First-principles data

PBEsol (partly with r2SCAN force constants) + T-matrix run on tetragonal rutile O2Sn, C_Sn center, charge-neutral defect, C relaxed from the lattice site to an interstitial-like position next to a vacancy (remark: not checked against measurements) finished: lowest resonant phonon-scattering frequency (sharp or broad, from the scattering phase shifts) = 2.7 THz
LAK on r2SCAN geometries run on amorphous Ga-Zn mixed oxide with a molar Ga-to-Zn ratio of 1:2, O atom (bonded to 4 Zn; 3.19 Å from the defect) at interstitial H (charge -1; as a hydroxyl; nearest metals Ga at 2.4 Å, Zn at 2.5 Å, Zn at 2.5 Å, Zn at 2.7 Å and Zn at 2.7 Å) (remark: such values missed their lab check; a learned potential made the glass; metals trap two of the electrons, and in HSE06 such forms are almost never as stable as charge +1; includes a lasting rearrangement of the glass) finished: quadrupole coupling C_Q of ¹⁷O = 2.98 MHz